Calculated properties

Crystal	Symmetry	Method	Effective electron mass in the a direction [m_e]	Electron effective mass along b [m_e]
SrLa3NiCoO8	Pm	r2SCAN+U	1.8	2.7